DFT results

Task: estimate the rigid-ion Morse (force field) result for monoclinic ZrGe2SiO8 (space group Pm) (remark: doubtful: the cell and its end members may not have kept one structure).
Answer: enthalpy of mixing ΔH_mix from the P2/m end members Ge3SiO8 and Zr3SiO8 38.63 meV/atom